DFT results

formula  system  functional  remark  C_Q(⁶⁷Zn) [MHz]
amorphous ternary oxide containing indium and zinc in a mole ratio of 2 to 1  Zn atom (bonded to 3 O at 1.89 to 1.94 Å), defect-free, melt-quenched sample 3  LAK on r2SCAN geometries  such values missed their lab check; a learned potential made the glass  52.0